Calculated properties

Cu$_2$SnTeS$_2$ (space group Cmc2$_1$, no. 36) by r2SCAN -> average volume per atom 22.5 Å³/atom